Ge vacancy near the SiO₂/relaxed Si₀.₂₅Ge₀.₇₅(001) interface, z = 6.1 Å into Si₀.₂₅Ge₀.₇₅, with z = 0 at interface 2, site surrounded by 3 Ge and 1 Si nearest neighbours
functional: r2SCAN
remark: one site in one model; a nearby site is lower; a lower state of another sort isn't counted; the same calculation in HSE06 missed its lab check
Fermi level position above the Si₀.₂₅Ge₀.₇₅ VBM where the stable charge state changes between -1 and -2: 0.38 eV